crystal & space group & method & density [g/cm³] & energy above competing phases [meV/atom] & cohesive energy [eV/atom] \\
\hline
Cu2InAlSeS3 & P1 & r2SCAN meta-GGA & 4.50 & 26 & 3.90 \\